First-principles data

N,N'-diisopropylformamidine adsorbed on bare Cu(111), coverage 0.67 per nm², intact / vdW-DF2 / shortest N_ads–Cu_surf bond distance: 2.12 angstrom